{"formula": "V3Re3Os2B4", "sg": "P1, triclinic", "case": "treated as non-magnetic", "xc": "r2SCAN meta-GGA", "shear modulus [GPa]": 178, "Young's modulus [GPa]": 457}